Calculations on oxygen interstitial close to the amorphous HfO$_2$/amorphous Al$_2$O$_3$ interface (z = 1.5 Å into a-Al$_2$O$_3$ (z = 0 at interface 1), nearest bonded atoms 2 O at q = +2, 2 Al and 1 Hf at q = -2) with HSE06 hybrid DFT (remark: one site in one model; a metastable level; not converged with the cell's size; this method missed its lab check) yield a (0/-1) charge transition level above the a-HfO$_2$ VBM of 2.76 eV, an E$_C$ − E$_t$ (0/-1, a-HfO$_2$) of 2.79 eV, a (0/-1) charge transition level above the a-Al$_2$O$_3$ VBM of 2.85 eV, an E$_C$ − E$_t$ (0/-1, a-Al$_2$O$_3$) of 2.59 eV, a (-1/-2) charge transition level above the a-HfO$_2$ VBM of 1.26 eV and an E$_C$ − E$_t$ (-1/-2, a-HfO$_2$) of 4.30 eV.
With r2SCAN meta-GGA, we obtain for interstitial O near the interface of amorphous HfO2 on amorphous SiO2 (5.3 Å into the amorphous HfO2 from interface 1, bonded to 2 O at charge +2, bonded to 3 Hf at charge -2) (remark: one site in one model; a metastable level in HSE06; the glass itself may hold the carrier; the same calculation in HSE06 missed its lab check) a (+2/+1) charge transition level above the a-HfO$_2$ VBM of 0.52 eV.